Computed values

gas-phase ion-pair formation e⁻ + Si(allyl)F3 → Si(allyl)F2⁺ + F⁻ + e⁻
functional: PBE0-D3(BJ)//ωB97X-D3(BJ)
remark: not checked against measurements
thermochemical threshold energy at 0 K: 10.74 eV

the gas-phase dissociative electron attachment e⁻ + SiCl3(NiPr2) → SiCl3⁻ + NiPr2
functional: r2SCAN-D4//ωB97X-D3(BJ)
remark: not checked against measurements
thermochemical threshold energy at 0 K: 1.01 eV

gas-phase electron-impact dissociative ionization GeH(CF₃) + e⁻ → CF₃⁺ + GeH + 2e⁻
functional: B2GP-PLYP-D3(BJ)//ωB97X-D3(BJ)
remark: not checked against measurements
thermochemical threshold energy at 0 K: 11.72 eV

gas-phase ion-pair formation e⁻ + MgH(OMe) → MgH⁺ + OCH3⁻ + e⁻
functional: B2GP-PLYP-D3(BJ)//ωB97X-D3(BJ)
remark: not checked against measurements
thermochemical threshold energy at 0 K: 9.64 eV

gas-phase dissociative ionization e⁻ + GaMe3(SMe2) → GaMe3⁺ + Me2S + 2 e⁻
functional: B2GP-PLYP-D3(BJ)//ωB97X-D3(BJ)
remark: not checked against measurements
thermochemical threshold energy at 0 K: 9.13 eV

gas-phase negative ion formation via e⁻ + InH₃ → InH₂ + H⁻
functional: CCSD(T)//ωB97X-D3(BJ)
remark: not checked against measurements
thermochemical threshold energy at 0 K: 2.32 eV

dissociative (e,2e) reaction of gas-phase WOBr leading to neutral WBr and the O⁺ ion
functional: PBE0-D3(BJ)//ωB97X-D3(BJ)
remark: not checked against measurements
thermochemical threshold energy at 0 K: 21.15 eV

process e⁻ + Zn(O₂CH)₂ → Zn(O₂CH) + O₂CH⁻ (dissociative attachment, gas phase)
functional: PBE0-D3(BJ)//ωB97X-D3(BJ)
remark: not checked against measurements
thermochemical threshold energy at 0 K: 0.95 eV

electron-impact cracking of TaFCl₂ gas to TaFCl⁺ + Cl + 2e⁻
functional: r2SCAN-D4//ωB97X-D3(BJ)
remark: not checked against measurements; a ground state's spin is unsure
thermochemical threshold energy at 0 K: 12.80 eV

electron-impact cracking of ReO₂Cl₃ gas to ReOCl₃⁺ + O + 2e⁻
functional: r2SCAN-D4//ωB97X-D3(BJ)
remark: not checked against measurements
thermochemical threshold energy at 0 K: 13.53 eV

gas-phase negative ion formation via e⁻ + InHFCl → InFCl + H⁻
functional: ωB97M-V//ωB97X-D3(BJ)
remark: not checked against measurements
thermochemical threshold energy at 0 K: 2.15 eV

H⁻ + C₂HF₃⁺ ion-pair channel of gas-phase CH₂FCF₂ under electron impact, parent molecule: 1,1,2-trifluoroethyl radical
functional: CCSD(T)//ωB97X-D3(BJ)
remark: not checked against measurements
thermochemical threshold energy at 0 K: 11.16 eV

gas-phase dissociative electron attachment e⁻ + SnMe3(NH2) → SnMe3 + NH2⁻
functional: PBE0-D3(BJ)//ωB97X-D3(BJ)
remark: not checked against measurements
thermochemical threshold energy at 0 K: 2.64 eV

gas-phase ion-pair formation e⁻ + TiCl4(NMe3) → TiCl4⁻ + NMe3⁺ + e⁻
functional: PBE0-D3(BJ)//ωB97X-D3(BJ)
remark: not checked against measurements
thermochemical threshold energy at 0 K: 5.43 eV

gas-phase dissociative electron attachment e⁻ + ZrCl2(NEtMe) → ZrCl(NEtMe) + Cl⁻
functional: r2SCAN-D4//ωB97X-D3(BJ)
remark: not checked against measurements; a ground state's spin is unsure
thermochemical threshold energy at 0 K: 1.81 eV

S⁻ + WCl₃⁺ ion-pair channel of gas-phase WSCl₃ under electron impact
functional: CCSD(T)//ωB97X-D3(BJ)
remark: not checked against measurements; some of this molecule's thresholds have a large triples correction; a ground state's spin is unsure
thermochemical threshold energy at 0 K: 11.17 eV

reaction RhF₂(OH)(g) + e⁻ → RhF₂⁺(g) + OH(g) + 2e⁻
functional: r2SCAN-D4//ωB97X-D3(BJ)
remark: not checked against measurements
thermochemical threshold energy at 0 K: 12.99 eV

reaction Ru(CO)₄(PH₃)(g) + e⁻ → Ru(CO)₄⁻(g) + PH₃⁺(g) + e⁻
functional: ωB97M-V//ωB97X-D3(BJ)
remark: not checked against measurements
thermochemical threshold energy at 0 K: 9.35 eV

electron-impact cracking of ZrOCl₂ gas to ZrCl₂⁺ + O + 2e⁻
functional: CCSD(T)//ωB97X-D3(BJ)
remark: not checked against measurements
thermochemical threshold energy at 0 K: 14.97 eV

the gas-phase dissociative ionization e⁻ + InMe3(OMe2) → InMe2(OMe2)⁺ + CH3 + 2 e⁻
functional: B2GP-PLYP-D3(BJ)//ωB97X-D3(BJ)
remark: not checked against measurements
thermochemical threshold energy at 0 K: 7.72 eV

electron-impact cracking of SiHBr₂I gas to SiBr₂I⁺ + H + 2e⁻
functional: B2GP-PLYP-D3(BJ)//ωB97X-D3(BJ)
remark: not checked against measurements
thermochemical threshold energy at 0 K: 10.96 eV

gas-phase dissociative electron attachment e⁻ + SbH2(NEtMe) → SbH(NEtMe)⁻ + H
functional: B2GP-PLYP-D3(BJ)//ωB97X-D3(BJ)
remark: not checked against measurements
thermochemical threshold energy at 0 K: 1.47 eV

reaction Mo(OH)(g) + e⁻ → Mo⁻(g) + OH(g)
functional: CCSD(T)//ωB97X-D3(BJ)
remark: not checked against measurements
thermochemical threshold energy at 0 K: 2.88 eV

gas-phase dissociative electron attachment e⁻ + CuCp(NMe3) → Cu(NMe3) + Cp⁻
functional: r2SCAN-D4//ωB97X-D3(BJ)
remark: not checked against measurements
thermochemical threshold energy at 0 K: 1.49 eV

gas-phase dissociative ionization e⁻ + i-C3F7 → CF3CCF3 + F⁺ + 2 e⁻, parent molecule: heptafluoroisopropyl radical
functional: B2GP-PLYP-D3(BJ)//ωB97X-D3(BJ)
remark: not checked against measurements
thermochemical threshold energy at 0 K: 22.44 eV

electron-impact cracking of SeCl₃ gas to SeCl₂⁺ + Cl + 2e⁻
functional: r2SCAN-D4//ωB97X-D3(BJ)
remark: not checked against measurements
thermochemical threshold energy at 0 K: 10.52 eV

the gas-phase ion-pair formation e⁻ + Fe(CO)4 → Fe(CO)3⁻ + CO⁺ + e⁻
functional: r2SCAN-D4//ωB97X-D3(BJ)
remark: not checked against measurements; a ground state's spin is unsure
thermochemical threshold energy at 0 K: 13.59 eV

gas-phase DEA reaction RuS₂ + e⁻ → RuS⁻ + S
functional: ωB97M-V//ωB97X-D3(BJ)
remark: not checked against measurements; unsure, as CCSD(T) disagrees; a ground state's spin is unsure
thermochemical threshold energy at 0 K: 1.75 eV

gas-phase ion-pair formation e⁻ + SnH2(vinyl) → SnH(vinyl)⁺ (rearranged) + H⁻ + e⁻
functional: r2SCAN-D4//ωB97X-D3(BJ)
remark: not checked against measurements
thermochemical threshold energy at 0 K: 7.85 eV

the gas-phase dissociative electron attachment e⁻ + AlH2(NHMe) → AlH2 + NHMe⁻
functional: PBE0-D3(BJ)//ωB97X-D3(BJ)
remark: not checked against measurements
thermochemical threshold energy at 0 K: 3.84 eV

gas-phase negative ion formation via e⁻ + RuFCl₃ → RuCl₃ + F⁻
functional: ωB97M-V//ωB97X-D3(BJ)
remark: not checked against measurements; a ground state's spin is unsure
thermochemical threshold energy at 0 K: -0.10 eV

gas-phase dissociative electron attachment e⁻ + LaH(NHMe)2 → LaH(NHMe) + NHMe⁻
functional: PBE0-D3(BJ)//ωB97X-D3(BJ)
remark: not checked against measurements
thermochemical threshold energy at 0 K: 3.36 eV